DFT results

r2SCAN ΔSCF on r2SCAN+rVV10 geometries predicts that a Si atom (in Cl5Si2; bonded to 2 Cl and Si, and to 3 O of the surface) of the adsorbed product of the step O-H* + Si2Cl6 → O-Si(SiCl3)Cl2* + HCl (SiCl3 = trichlorosilyl) on OH-terminated m-HfO2(001) (7.6 bridging OH nm⁻²) (θ = 0.95 nm⁻²) (remark: its lab check passed, but had no case like this; the product may have lower forms) has a core-level Si 2p3/2 binding energy (from the vacuum level of the adsorbate-free surface, calibrated to one measured line) of 107.20 eV.
TASK on r2SCAN geometries predicts that Se-doped BP (F-43m, 6.7×10²⁰ cm⁻³, 1.56% of P sites substituted) (neutral dopants arranged periodically, fixed undoped r2SCAN cell, without spin-orbit interaction) (remark: the same calculation in HSE06 missed its lab check) has a calculated change in the band gap (undoped host with as many electrons in jellium) of -0.010 eV, an optical effective mass (undoped host with as many electrons in jellium) of 0.352 m_e and a unscreened plasma energy (undoped host with as many electrons in jellium) of 1.62 eV.
r²SCAN gives ordered As-for-Mo substitution (1 per 16 Mo sites) in Mo in Im-3m, No. 229 (neutral Mo15As supercell, space group Pm-3m, uniaxial tension along [100], transverse stresses relaxed) a volume change (at 1% tensile strain) of 0.4 %, a volume change (at 2.5% tensile strain) of 1.0 %, a volume change (at 5% tensile strain) of 2.0 %, a volume change (at 7.5% tensile strain) of 3.0 %, a volume change (at 10% tensile strain) of 3.8 % and a volume change (at 12.5% tensile strain) of 4.4 %.
RPBE ΔSCF on r2SCAN+rVV10 geometries gives a surface Ti atom (bonded to 5 N, and to N of the adsorbate; 0.2 Å above the adsorbate-free surface's top heavy atom) beside the adsorbed product of the step SiH3(NiPr2) → SiH3* + NiPr2* on bare TiN(100) (coverage 0.86 per nm²) (remark: its lab check passed, but had no case like this; its calibration, in a metal, may not carry over; the product may have lower forms) a core-level Ti 2p3/2 binding energy (from the Fermi level, calibrated to one measured line) of 455.25 eV.
rev-vdW-DF2 gives the reaction H2* + Cl* → HCl* + H* on Si-terminated tetragonal MoSi2(112) precovered with 8.1 Cl per nm² (periodic surface cell of 1.24 square nanometres) (remark: this method missed its lab check on clean surfaces' barriers; the layer has a lower arrangement that the search missed; the surface itself rearranges; the layer rearranges into a lower form than its reference; may include a further rebuilding of the surface) an energy of the transition state less that on the clean surface, both relative to the gas of 1.34 eV.
HSE06-D3(BJ)//r2SCAN+rVV10 gives the etch step F(g) → F (on its neighbour Si), with the surface's Si-Si parted (the first reaction of F• near the Si-Si dimer bond of (*O)(*Si)(*SiF)SiF; O inserted in one of its back bonds) on (2×1)-reconstructed Si(100) carrying one F on every dimer atom (in-plane supercell area: 1.18 nm2) (remark: not checked against measurements; its electronic state is in doubt) a reaction energy (from the separated reactants to the product) of -3.39 eV.
LAK on r2SCAN geometries predicts that an O atom (bonded to 1 In and 3 Zn; 2.53 Å from the defect) at an O vacancy holding one H (charge -1; as H on metal; the missing O was bonded to 2 In and 2 Zn; nearest metals Zn at 1.5 Å, In at 1.7 Å, Zn at 2.1 Å, In at 2.5 Å and In at 3.5 Å) in amorphous multicomponent oxide with In, Ga and Zn cations in a mole ratio of 2:1:3 (remark: such values missed their lab check; a learned potential made the glass; it may ionize in a larger cell; metals trap two of the electrons, and in HSE06 such forms are almost never as stable as charge +1) has a quadrupole coupling C_Q of ¹⁷O of -1.01 MHz.
TASK predicts that Si on Hf's site near the interface of monoclinic HfO2(001) on amorphous SiO2 (depth 0.4 Å into m-HfO2 measured from interface 2, 7 O neighbours) (remark: one site in one model; involves a charge at which the stack's own anions bond to each other; the same calculation in HSE06 missed its lab check) has a transition level above valence band of monoclinic HfO2 (+2/0) of 0.36 eV.
harmonic transition-state theory on optB88-vdW//rev-vdW-DF2 gives the reaction NiCp(NO)* → Ni(NO)* + (Cp)* on Si-terminated NiSi2(111) precovered with 2.6 N(CH3)2 per nm² (periodic surface cell of 1.15 square nanometres) (remark: the same calculation in rev-vdW-DF2 missed its lab check on clean surfaces' barriers; may be too fast, as any rise to the separated fragments isn't counted) a log10 of the forward rate constant in s⁻¹ (200 °C) of 8.5, a log10 of the forward rate constant in s⁻¹ (300 °C) of 9.2, a log10 of the forward rate constant in s⁻¹ (400 °C) of 9.8 and a log10 of the reaction probability per collision from the gas (300 °C, if the layer doesn't block it) of 0.0.
RPBE//rev-vdW-DF2 predicts that the reaction TiCp2* → Ti(Cp)* + (Cp)* on Si/Ti-terminated Ti5Si3(0001) (remark: the program warned about an electronic state) has an activation barrier from the adsorbed reactant of 0.31 eV.
HSE06 gives a Si dangling bond (backed by three O) with As in place of the Si near the interface of SiO2 on Si(110) (4.3 Å from interface 2 on the amorphous SiO2 side) (remark: one site in one model) a net spin moment (charge state 0) of 0.00 μB, a length of the As atom's shortest bond, to O (charge state 0) of 1.735 Å and an intrinsic atomic orbital (IAO) charge of the As atom (charge state 0) of 1.36 e.
HSE06+D3(BJ)//r2SCAN+rVV10 predicts that Bi_4 supported on hydroxylated α-Al2O3 (0001) with 15.3 bridging OH/nm² (no reaction with the surface) (remark: the same calculation in r2SCAN+rVV10 missed its lab check; the flat form isn't level) has an energy of the heaped or upright form less the flat-lying form of -1.55 eV.
BEEF-vdW on rescaled rev-vdW-DF2 geometries gives H replacing one Ni atom in the topmost atomic layer of the Ni-terminated (100) surface of δ-Ni2Si (b < a < c, H sits off-centre in its vacancy, formation of the vacancy included) (remark: the same calculation in rev-vdW-DF2 missed its lab check on pure metals) a segregation energy (from the like site 4.4 Å deep, negative if this site is favored) of -1.54 eV.
r²SCAN predicts that a free-standing (112) slab, 0.66 nm thick, of tetragonal NbP in I41md, No. 109 (6 atomic layers thick, inequivalent surfaces, Nb-terminated top covered by an ordered nitrogen overlayer at 3.4 atoms nm⁻²) (remark: magnetic here, unlike the bulk, perhaps spuriously) has a relaxed interlayer spacing (layers 1 and 2 from the top) of 0.059 Å, a relaxed interlayer spacing (layers 2 and 3 from the top) of 1.979 Å and a relaxed interlayer spacing (layers 3 and 4 from the top) of 0.416 Å.
HSE06 on r2SCAN+rVV10 geometries predicts that the P21/c monoclinic phase of HfO2 with La dopants at 6.25% of cation sites and charge-neutralizing O vacancies at 1.56% of sites (on a (001) polar-phase template at +1% epitaxial strain, in its own energetically favored orientation, one Hf30La2O63 quasirandom configuration) (remark: not checked against measurements) has an energy relative to the polar Pca21 film of -33.2 meV per formula unit.
r²SCAN predicts that a Ga atom (bonded to 4 O; 2.79 Å from the defect) at interstitial H (charge -1; as a hydroxyl; nearest metals Ga at 2.4 Å, In at 2.7 Å, Ga at 2.8 Å, Ga at 3.0 Å and Ga at 3.0 Å) in amorphous multicomponent oxide with In, Ga and Zn cations in a mole ratio of 3:2:1 (remark: such values missed their lab check; a learned potential made the glass; metals trap two of the electrons, and in HSE06 such forms are almost never as stable as charge +1; the sign means little, as η is near 1) has a quadrupole coupling C_Q of ⁷¹Ga of -12.6 MHz and a field-gradient asymmetry η of 0.97.
PBEsol on HSE06 geometries gives the Na_Al defect in wurtzite AlN in P63mc, No. 186 (charge 0, spin 1, about Cs symmetry, nucleus: N with 4 Al at 1.87 to 1.90 Å, 2.85 Å from the atom with the most spin, mean of 2 alike) an isotropic ¹⁴N hyperfine coupling a of 1.10 MHz, an axial ¹⁴N hyperfine coupling b (A∥ = a + 2b) of 1.68 MHz, a quadrupole coupling eQVzz/h of ¹⁴N of -0.10 MHz and a net spin on the atom (in its Voronoi cell) of 0.062 electrons.
r2SCAN+rVV10 gives one Cl2 molecule in amorphous GeS2 (at one cell's bottleneck, in a ring of 9 Ge and 9 S atoms, centred 2.16 Å from the nearest atom of the undisturbed glass, closest contact Cl to S 3.08 Å, at the transition state) (remark: a learned potential made the glass; for the intact gas, which may also react with the glass; one of the path's saddles is unconfirmed, so the barrier may be too low) a harmonic wavenumber of the guest with the glass held still (highest mode) of 510 cm-1, a harmonic wavenumber of the guest with the glass held still (2nd highest mode) of 150 cm-1, a harmonic wavenumber of the guest with the glass held still (3rd highest mode) of 120 cm-1, a harmonic wavenumber of the guest with the glass held still (4th highest mode) of 90 cm-1 and a harmonic wavenumber of the guest with the glass held still (5th highest mode) of 70 cm-1.
r²SCAN predicts that the P_Si–V_Si center in 4H-SiC in P63mc, No. 186 (4H polytype, charge -3, Cs symmetry, local vibrational mode: the highest of 3 found about its light atoms, mainly a stretch of C-P) (remark: the defect has a further local mode, which wasn't calculated) has a harmonic wavenumber of 1039 cm-1.
ωB97X-D3(BJ) predicts that the transition state for the gas-phase silylation reaction SiF4 + SiHCl3 → SiCl3SiF3 + HF (singlet PES) has a H-F distance (forming bond) of 1.15 Å and a H-F Mayer bond order (forming bond) of 0.43.
HSE06 gives Cl on O's site in amorphous In-Ga-Zn oxide (In:Ga:Zn = 5:1:3) (at an O site originally bonded to Zn at 1.99 Å, In at 2.05 Å, In at 2.09 Å) (remark: a learned potential made the glass; not checked against measurements; one site in one model; includes a lasting rearrangement of the glass) a Fermi level, counted upwards from the conduction band minimum, at which the ion takes two electrons and parts into a neutral O vacancy and a distant ion (charge +1) of 0.83 eV.
r²SCAN predicts that tetragonal NbAl3 in I4/mmm, No. 139 (TiAl3-type (D022) structure, pulled in tension along [001] under a constant hydrostatic pressure of 8 GPa, other stresses allowed to relax, with stress and strain zeroed at the pressurized state) (remark: past the first instability in r2SCAN) has a volume change (at 20% tensile strain) of 15.7 %, a volume change (at 22.5% tensile strain) of 17.7 %, a volume change (at 25% tensile strain) of 19.8 %, a volume change (at 27.5% tensile strain) of 21.8 %, a volume change (at 30% tensile strain) of 23.8 % and a volume change (at 32.5% tensile strain) of 25.9 %.
rev-vdW-DF2//r2SCAN+rVV10 gives the reaction SnH2* → Sn* + H2(g) (elimination from an adsorbed fragment; the group's H leaves with one of its own H atoms) bridging neighbouring atoms of two dimers in one row (Ge and Ge) on 2×1-reconstructed Ge(001), otherwise H-terminated (2.56 nm² simulation cell) (remark: not checked against measurements) a reaction energy (to the separated products) of -0.18 eV and a reaction energy (to the adsorbed products, before desorption) of 0.16 eV.
rev-vdW-DF2 predicts that a bilayer of GaSe-type GaInSe2 (Se-Ga-In-Se from the bottom) on ZrSe2 sliding from AbC AccA to AbC BaaB stacking (site order bottom to top, uppercase = anion, coherently strained layers) (remark: not checked against measurements; sensitive to the choice of valence shells) has an interlayer binding energy (in AbC AccA stacking) of 17.58 meV/Å², a sliding barrier (out of AbC AccA stacking) of 22.83 meV per unit cell, a sliding barrier per area (out of AbC AccA stacking) of 1.794 meV/Å², a sliding barrier (out of AbC BaaB stacking) of 7.89 meV per unit cell and a peak interlayer shear stress (out of AbC AccA stacking) of 350 MPa.